4H-SiC, Ta_i, 4H polytype, charge +2, spin 1/2, about Cs symmetry, nucleus: C with 4 Si at 1.88 to 1.89 Å, 4.61 Å from the atom with the most spin, mean of 2 alike | r²SCAN on HSE06 geometries (remark: in a test radical the isotropic part was over 25% off the all-electron value) | isotropic ¹³C hyperfine coupling a: 8.19 MHz | axial ¹³C hyperfine coupling b (A∥ = a + 2b): 0.79 MHz
C [Fd-3m, cubic], Au_C, charge +1, spin 1, about C3v symmetry, nucleus: C with 4 C at 1.52 to 1.55 Å, 3.89 Å from the atom with the most spin, mean of 3 alike | r²SCAN on HSE06 geometries (remark: in a test radical the isotropic part was over 25% off the all-electron value) | isotropic ¹³C hyperfine coupling a: 11.0 MHz | axial ¹³C hyperfine coupling b (A∥ = a + 2b): 1.52 MHz